First-principles data

Crystal & System & Method & Remark & Result \\
\hline
gaseous SnCl3(NHtBu) & name: (tert-butylamido)trichlorotin & r2SCAN-D4//ωB97X-D3(BJ) & not checked against measurements; the ion is at best metastable & AIE 8.39 eV \\
gaseous WO2(OEt)2 & name: diethoxodioxotungsten & B2GP-PLYP-D3(BJ)//ωB97X-D3(BJ) & not checked against measurements & AIE 9.94 eV; electron affinity (adiabatic) 0.67 eV; vertical detachment energy of the anion 1.83 eV \\
gaseous IrOI2 & name: diiodooxoiridium & B2GP-PLYP-D3(BJ)//ωB97X-D3(BJ) & not checked against measurements; a ground state's spin is unsure & AIE 8.48 eV \\
gaseous SBr & name: sulfur monobromide & CCSD(T)//ωB97X-D3(BJ) & - & AIE 9.38 eV \\
gaseous BF3(NCMe) & name: (acetonitrile)trifluoroboron & B2GP-PLYP-D3(BJ)//ωB97X-D3(BJ) & not checked against measurements & IE_ad (cation made up of loosely associated fragments) 12.13 eV; electron affinity (adiabatic) 0.61 eV; vertical detachment energy of the anion 2.38 eV \\
gaseous GaCl3(C2H4) & name: trichloro(ethylene)gallium & B2GP-PLYP-D3(BJ)//ωB97X-D3(BJ) & not checked against measurements; DFT may falsely share the charge between the ion's pieces & IE_ad (cation made up of loosely associated fragments) 9.96 eV \\
gaseous Al(NMe2) & name: (dimethylamido)aluminium & B2GP-PLYP-D3(BJ)//ωB97X-D3(BJ) & not checked against measurements & AIE 7.79 eV \\
gaseous RuCl2(CO) & name: carbonyldichlororuthenium & r2SCAN-D4//ωB97X-D3(BJ) & not checked against measurements; a ground state's spin is unsure & AIE 9.07 eV \\
gaseous NH2F & name: fluoroamine & ωB97M-V//ωB97X-D3(BJ) & not checked against measurements & AIE 10.33 eV; AEA (anion consists of loosely bound fragments) 1.20 eV; anion VDE (anion is a weakly bound complex of fragments) 4.03 eV \\
gaseous Zr(SiMe3)Cl2 & name: dichloro(trimethylsilyl)zirconium & ωB97M-V//ωB97X-D3(BJ) & not checked against measurements & adiabatic ionization energy (rearranged cation) 6.16 eV \\
gaseous Cu(NH2)(acac) & name: (acetylacetonato)(amido)copper & ωB97M-V//ωB97X-D3(BJ) & not checked against measurements; a ground state's spin is unsure; spin-contaminated & AIE 7.97 eV \\
gaseous TiF & name: titanium monofluoride & ωB97M-V//ωB97X-D3(BJ) & not checked against measurements & AIE 6.82 eV; vertical electron affinity EA_v 0.94 eV; electron affinity (adiabatic) 0.97 eV; vertical detachment energy of the anion 0.99 eV \\
gaseous c-C5H10 & name: cyclopentane & r2SCAN-D4//ωB97X-D3(BJ) & - & AIE 9.82 eV \\
gaseous Hf(SiH3)Cl2 & name: dichloro(silyl)hafnium & ωB97M-V//ωB97X-D3(BJ) & not checked against measurements & AIE 7.32 eV \\
gaseous C2F3 & name: trifluorovinyl radical & PBE0-D3(BJ)//ωB97X-D3(BJ) & a ground state's spin is unsure & AIE 9.83 eV \\
gaseous CFClI2 & name: chlorofluorodiiodomethane & ωB97M-V//ωB97X-D3(BJ) & not checked against measurements & adiabatic ionization energy (rearranged cation) 9.36 eV; vertical electron affinity EA_v 0.80 eV; electron affinity (adiabatic) 1.70 eV; vertical detachment energy of the anion 2.71 eV \\
gaseous ZnCl(PMe3) & name: chloro(trimethylphosphine)zinc & ωB97M-V//ωB97X-D3(BJ) & not checked against measurements & AIE 5.28 eV \\
gaseous CuCl2 & name: copper dichloride & CCSD(T)//ωB97X-D3(BJ) & not checked against measurements & adiabatic ionization energy (rearranged cation) 10.46 eV; vertical electron affinity EA_v 4.35 eV; electron affinity (adiabatic) 4.38 eV; vertical detachment energy of the anion 4.55 eV \\
gaseous Si(allyl)H2 & name: (allyl)dihydridosilicon & ωB97M-V//ωB97X-D3(BJ) & not checked against measurements & AIE 6.37 eV \\
gaseous YFCl & name: chlorofluoroyttrium & ωB97M-V//ωB97X-D3(BJ) & not checked against measurements & AIE 6.48 eV \\
gaseous ZnEt(AsH3) & name: (arsine)(ethyl)zinc & ωB97M-V//ωB97X-D3(BJ) & not checked against measurements & AIE 5.40 eV \\
gaseous CHF2CHF & name: 1,2,2-trifluoroethyl radical & r2SCAN-D4//ωB97X-D3(BJ) & - & AIE 9.40 eV \\
gaseous NF3 & name: nitrogen trifluoride & B2GP-PLYP-D3(BJ)//ωB97X-D3(BJ) & not checked against measurements & AIE 12.47 eV; adiabatic electron affinity (anion optimises to a greatly stretched structure) 1.43 eV; vertical detachment energy of the anion (strongly elongated geometry) 3.62 eV \\
gaseous ReMe & name: methylrhenium & CCSD(T)//ωB97X-D3(BJ) & not checked against measurements & AIE 7.10 eV; vertical electron affinity EA_v 0.49 eV; electron affinity (adiabatic) 0.64 eV; vertical detachment energy of the anion 0.78 eV \\
gaseous ReO3 & name: rhenium trioxide & CCSD(T)//ωB97X-D3(BJ) & not checked against measurements & AIE 10.40 eV; vertical electron affinity EA_v 3.19 eV; electron affinity (adiabatic) 3.50 eV; vertical detachment energy of the anion 3.58 eV \\
gaseous (SiMe2OMe)2O & name: 1,3-dimethoxytetramethyldisiloxane & PBE0-D3(BJ)//ωB97X-D3(BJ) & not checked against measurements & adiabatic ionization energy (rearranged cation) 8.34 eV \\
gaseous CHF2CF2OCHCF3 & - & ωB97M-V//ωB97X-D3(BJ) & not checked against measurements & AIE 8.31 eV \\
gaseous SiF2(dmae) & name: (2-dimethylaminoethoxo)difluorosilicon & ωB97M-V//ωB97X-D3(BJ) & not checked against measurements & AIE 4.69 eV \\
gaseous SnH2(NMe2) & name: (dimethylamido)dihydridotin & ωB97M-V//ωB97X-D3(BJ) & not checked against measurements & AIE 6.64 eV; vertical electron affinity EA_v 1.23 eV; electron affinity (adiabatic) 1.89 eV; vertical detachment energy of the anion 2.58 eV \\
gaseous Si(CF3)4 & name: tetrakis(trifluoromethyl)silane & PBE0-D3(BJ)//ωB97X-D3(BJ) & not checked against measurements; the ion is at best metastable & AIE 11.37 eV \\
gaseous GeHI & name: iodogermylene & PBE0-D3(BJ)//ωB97X-D3(BJ) & not checked against measurements & AIE 8.83 eV; electron affinity (adiabatic) 1.58 eV \\
gaseous 4-ClC6H4NH2 & name: 4-chloroaniline & r2SCAN-D4//ωB97X-D3(BJ) & - & AIE 7.42 eV \\